1. (010)-oriented ordered PtGe0.5Si0.5 surface (space group P21/m), 5.5 Å thick film: rSCAN vacuum work function 4.9 eV
2. NiSi, (001) surface slab, thickness ≈ 9 Å, Ir substituted for the outermost Ni: PBEsol vacuum work function 4.9 eV
3. (001)-oriented Ag2CuAl2 surface (space group C2/m), 13.9 Å thick film: PBE vacuum work function 4.1 eV
4. (001)-oriented Sr2AgO4 surface (space group I4/mmm), 18.7 Å thick film: vdW-DF vacuum work function 4.0 eV
5. (001)-oriented C49 HfGe2 surface, 5.6 Å thick film: r2SCAN vacuum work function 4.3 eV
6. ZrSnS2Se2 (space group Pm), freestanding sheet, layer count 2: MS2 (remark: doubtful) vacuum work function 6.1 eV
7. (11-20)-oriented WSiC2 surface (space group R3m), 7.8 Å thick film: PBE vacuum work function 4.6 eV
8. osbornite (TiN), (001)-oriented surface, 10.6 Å thick film: SCAN vacuum work function 2.8 eV; vs lab value: TiN (Fm-3m): work function 4.7 eV
9. ordered Mg0.75Cd0.25, (10-11) surface slab, thickness ≈ 7 Å, Au substituted for the outermost Cd: revPBE vacuum work function 3.2 eV
10. Ag3In (space group P-6m2), (11-20) surface, 4.6 Å film: PBE vacuum work function 4.3 eV
11. (110)-oriented CoPdNi surface (space group I4mm), 7.3 Å thick film: PBEsol vacuum work function 5.0 eV
12. WC-type NbN (space group P-6m2), (11-20) surface, 5.9 Å film: PBE vacuum work function 4.0 eV; vs lab value: NbN (phase not stated): work function 3.92 eV